HSE06 ΔSCF on r2SCAN+rVV10 geometries predicts that a surface O atom (bonded to 3 Hf, and to Hf of the adsorbate; 0.4 Å below the adsorbate-free surface's top heavy atom) beside intact adsorbed HfCp(NMe2)3 on bare monoclinic HfO2(-111) (coverage 0.76 per nm²) (remark: its lab check passed, but had no case like this) has an O 1s core-electron binding energy (CEBE) from the adsorbate-free substrate's vacuum level on a scale anchored to one measured line of 535.15 eV and an O 1s chemical shift referenced to the substrate's own O 1s line of -0.34 eV.